DFT results

| Formula | System | Method | Remark | Stable charge with the Fermi level at the VBM of Si [e] | Stable charge with the Fermi level at the CBM of Si [e] |
|---|---|---|---|---|---|
| SiO2 layer on Si(001) (model no. 3) | Si dangling bond (backed by three Si, a model of the Pb1 centre) near the interface, 1.1 Å from interface 1 on the Si side | TASK | one site in one model; shallow levels aren't counted | 0.00 | -1 |